First-principles data

Q: What does r²SCAN give for tantalum in place of an zirconium atom in amorphous Cu50Zr50 (mean across local environments, one per site) (remark: this method missed its lab check; a learned potential made the glass; only 1 site gave a value; sites were chosen for an easy hop of the host's atom)?
A: The Q − Q_self for the vacancy hop, with Zr as the self-diffusing atom (barrier difference less binding) is 0.77 eV.